- a bilayer of PtSSe (Se-Pt-S from the bottom) on PtS2 in AbC BcA stacking, sites lettered from the bottom, anions in capitals, strained to a common lattice: LDA (remark: not checked against measurements) theoretical band gap 1.0 eV
- Mg in place of Hf at the 180° domain wall on (100) in polar orthorhombic (Pca21) Hf0.5Zr0.5O2, with the tetragonal pattern reversed and the polar layers in register, cations ordered in planes that alternate along c, charge -2, defect at (0, 0, 0) of the non-polar parent's cell, one defect per 51 Å² of wall: r²SCAN+rVV10 (remark: not checked against measurements; the wall slides freely from some places; uncorrected for its images' field, which can attract the wall) defect–wall interaction energy, with attraction counted as positive 0.254 eV
- a Si vacancy with added 4 H near the interface of Si3N4 on Si(001), 1.2 Å into the Si from interface 1: r2SCAN (remark: one site in one model; this method missed its lab check) N–H interatomic distance, q = 0 1.013 Å, harmonic ν(N-H) at charge state 0 3506 cm⁻¹, fundamental N-H stretch frequency (anharmonic), charge state 0 3344 cm⁻¹, N-D stretch frequency in the harmonic approximation, charge state 0 2562 cm⁻¹, anharmonic N–D stretching-mode wavenumber (q = 0) 2475 cm⁻¹
- hydroxylated hexagonal La2O3(0001), with 10.0 OH per nm², band of the O-H stretch of OH bonded to three La (3 modes per cell) at the reacting site before the step O-H* + HfCl4 → O-HfCl3* + HCl, 1.2 nm² cell: r²SCAN+rVV10 (remark: not checked against measurements; one of several forms of this termination) surface-normal component of the infrared intensity per cell 20 km/mol
- Ga-Zn-O in the amorphous phase (Ga:Zn at. ratio 2:1), O atom (neighbours Ga at 1.84 Å (which has 5 O), Ga at 1.85 Å (4 O), Ga at 1.86 Å (4 O)), quenched structure 3, no defects, broadening of 1 eV, energy axis shifted so the ZnO peak matches experiment: r²SCAN with a full core hole (remark: not checked against measurements; a learned potential made the glass) O K-edge σ_abs at peak 1 of 3 1.36 Mb, O K-edge XAS peak cross-section (peak 2 of 3) 1.12 Mb, maximum cross-section of the 3rd of 3 peaks in the O K-edge absorption spectrum 0.33 Mb
- α-Al2O3, calcium-carbon pair (CaAl–CO), charge +1, atom: Ca with 5 O at 2.11 to 2.54 Å and 1 C at 2.46 Å, part of the defect: r²SCAN ΔSCF (remark: such values missed their lab check, which had only other elements) Ca 2p XPS chemical shift vs. Ca on the Al site (q = -1) 1.78 eV, initial-state term of ΔEB(Ca 2p) (reference: Ca on the Al site, defect charge -1) 2.01 eV, Ca 2p XPS shift due to final-state effects (referenced to calcium substituting for aluminum in the -1 charge state) -0.23 eV
- gas-phase protolysis Pt(CH3)3Cp + HBr → Pt(CH3)2CpBr + CH4: transition-state theory with Eckart tunneling on PBE0-D3(BJ)//ωB97X-D3(BJ) (remark: the same calculation in ωB97M-V missed its lab check on rates) log10 rate constant (cm3 molecule-1 s-1, 100 °C, high-P limit) -27.5, log10 rate constant (cm3 molecule-1 s-1, 200 °C, high-P limit) -24.6, log10 rate constant (cm3 molecule-1 s-1, 300 °C, high-P limit) -22.7, log10 rate constant (cm3 molecule-1 s-1, 400 °C, high-P limit) -21.3
- hydroxylated bixbyite In2O3(111), with 3.4 bridging OH per nm², reaction O-InMe2* + N2O → O-InMe(OMe)* + N2 (oxidant's insertion; following O-H* + InMe3 → O-InMe2* + CH4; the grafted In is bonded to one O and one OH of the surface), 1.78 nm² cell: r²SCAN+rVV10 (remark: charges from the smooth valence density) QTAIM charge on the reacting In atom at the transition state 1.54 e, QTAIM charge on the reacting C atom at the transition state -0.30 e, QTAIM charge on the reacting N atom at the transition state 0.02 e, QTAIM charge on the reacting O atom at the transition state -0.56 e
- Ta_2 on clean Si(100)-p(2×2) with buckled dimers, most stable cluster geometry obtained, surface reaction not included: PBEsol (remark: the same calculation in r2SCAN+rVV10 missed its lab check; may include a change of the surface itself; the intact adatom is only metastable; rests on an intact structure that is metastable against reacting with the surface) cluster binding energy per atom vs. separated adatoms on the surface (positive = bound) -0.36 eV, reaction energy for cluster(N) → cluster(N−1) + isolated adatom, all adsorbed -0.72 eV
- amorphous SiO2 with 4.1 F per nm², etch step (*O)SiF3 + HF(g) + NH3(g) → *OH + NH3(g) + SiF4(g) (HF breaking the last Si-O back bond, with NH3 as the proton's relay; once the site has reacted with 2 HF), at the Si that starts bonded to F at 1.56, F at 1.57, F at 1.57 and O at 1.60 Å, whose 1.60 Å bond breaks, 1.45 nm² cell: r²SCAN+rVV10 (remark: one patch of a glass that a learned potential made; one site of one small amorphous model; the surface is metastable, as it has a lower form) ΔE_ZPE (separated reactants → separated products) 0.06 eV
- 4H-SiC (space group P63mc), F on C's site next to Si on C's site, 4H polytype, charge +3, on the C site with 4 Si at 1.89 Å, atom: C with 4 Si at 1.81 to 1.92 Å, 3.1 Å from the defect: PBEsol ΔSCF on r²SCAN geometries (remark: such values missed their lab check) C 1s BE shift referenced to the same crystallographic site in the pristine host 1.42 eV, C 1s core-level binding energy shift relative to the average over C sites in the perfect crystal 1.40 eV
- free-standing HfO2 slab (parent phase: polar orthorhombic Pca21, orientation: (010), cation layers: 6), top and bottom surfaces each with 2 adsorbed NH3 per 26 Å² cell, polar direction c: HSE06 on r²SCAN+rVV10 geometries (remark: not checked against measurements; the lowest empty level may be a vacuum state; sensitive to the arrangement of H; the k-mesh can miss a band edge) χ (mean of both faces) 0.57 eV
- amorphous oxide with a metal composition of In:Ga:Zn = 4:1:1, O atom (bonded to 3 In; 3.10 Å from the defect) at an O vacancy holding one H (charge -1; as H on metal; the missing O was bonded to 4 In; nearest metals In at 1.9 Å, In at 1.9 Å, In at 2.2 Å, In at 2.7 Å and In at 3.9 Å): r2SCAN (remark: not checked against measurements; a learned potential made the glass; it may ionize in a larger cell; metals trap two of the electrons, and in HSE06 such forms are almost never as stable as charge +1; without the cell's charged background, about 0.2 eV higher per unit of positive charge; with the core hole its sign may differ) initial-state O 1s core-level binding energy shift relative to the O average in the defect-free film -0.49 eV, ΔEB(O 1s, initial state) with respect to the same site in the defect-free cell 0.06 eV
- (Zn, Ge) co-doped layered hexagonal AlN with 8.33% Zn and 8.33% Ge on the cation sites, layers held flat, stress-free, Al40Zn4Ge4N48 SQS supercell, one configuration: r²SCAN+rVV10 ECN of N 4.5, mean bond length of nitrogen atoms 1.947 Å
- interstitial H in the Al2O3/Ge(001) interface region, 0.0 Å into the amorphous Al2O3 from interface 2, the lower (001) face of Ge against Al2O3, bonded to 1 O at charge +1, bonded to 1 Ge at charge -1, Fermi level at the VBM of Ge, against H2 molecules: r2SCAN (remark: one site in one model; its depth differs with its charge; not checked against measurements) formation energy, charge state -1 0.65 eV
- In-Zn-O in the amorphous phase (In:Zn at. ratio 5:1), O atom (bonded to 2 In and 2 Zn; 2.67 Å from the defect) at interstitial H (charge -1; as H on metal; nearest metals In at 1.9 Å, In at 1.9 Å, In at 3.1 Å, In at 3.3 Å and Zn at 3.4 Å): HSE06 on r²SCAN geometries (remark: such values missed their lab check; a learned potential made the glass; usually not the lowest form at this charge) C_Q(¹⁷O) -2.55 MHz